DFT results

r2SCAN meta-GGA run on non-crystalline In–Ga–Zn oxide with [In]:[Ga]:[Zn] = 2:2:1, O atom (bonded to 3 Ga at 1.87 to 1.91 Å), defect-free, quenched sample 8 (remark: such values missed their lab check; a learned potential made the glass) finished: ¹⁷O quadrupole coupling C_Q (eQV_zz/h) = 5.27 MHz, EFG tensor asymmetry = 0.17
optB88-vdW//rev-vdW-DF2 run on reaction MoO2Cl2* + Si* → MoO2Cl* + SiCl* on Mo/Si-terminated tetragonal MoSi2(110) (remark: the same calculation in rev-vdW-DF2 missed its lab check) finished: reaction barrier referenced to the separately adsorbed reactants = 0.93 eV
PBE0-D3(BJ)//ωB97X-D3(BJ) run on gas-phase electron-impact dissociative ionization SnH2(OH2) + e⁻ → H⁺ + SnH(OH2) + 2e⁻ (remark: not checked against measurements) finished: Eth (thermochemical, 0 K) = 16.28 eV
CCSD(T)//PBE0-D3(BJ) run on gas-phase reaction Ti(NCO)(OMe)3 → Ti(OMe)3 + NCO (remark: not checked against measurements) finished: bond strength as the dissociation enthalpy at T = 298 K = 430.4 kJ/mol